Calculated properties

Crystal & Symmetry & System & Functional & Remark & ¹⁷O principal hyperfine coupling constant (smallest in magnitude) [MHz] & Intermediate-magnitude principal value of the ¹⁷O hyperfine tensor [MHz] & ¹⁷O principal hyperfine coupling constant (largest in magnitude) [MHz] & Core-polarisation term of the isotropic ¹⁷O HFCC [MHz] \\
\hline
α-aluminium oxide & #167 & Ta interstitial defect (Ta$_{i}$), charge -1, spin 1, about C1 symmetry, nucleus: O with 4 Al at 1.82 to 2.14 Å, 3.23 Å from the atom with the most spin & DFT-HSE06 & this charge is never the stable one; the ground state is unsure & -19.5 & -19.7 & -26.6 & 1.36 \\
baddeleyite (zirconium oxide) & - & Nb-Y pair (NbZr–YZr), charge +1, spin 1/2, about C1 symmetry, nucleus: O with 3 Zr at 2.07 to 2.19 Å, 2.68 Å from the atom with the most spin & DFT-HSE06 & - & 0.44 & 0.60 & -31.6 & 9.04 \\
monoclinic hafnium dioxide & #14 & Lu-Ti pair (LuHf–TiHf), charge +1, spin 1, about C1 symmetry, nucleus: O with 1 Ti at 1.82 Å, 1 Hf at 2.20 Å and 1 Lu at 2.26 Å, 2.59 Å from the atom with the most spin & DFT-HSE06 & - & -0.25 & 0.62 & -20.9 & 6.24 \\
β-gallia & - & Ca-F pair (CaGa–FO), charge +1, spin 1/2, on the O site with 3 Ga at a mean 1.91 Å and the Ga site with 6 O at a mean 2.00 Å, about C1 symmetry, nucleus: O with 3 Ga at 1.84 to 1.97 Å, 2.79 Å from the atom with the most spin & DFT-HSE06 & - & -2.17 & -2.44 & -36.5 & 9.47 \\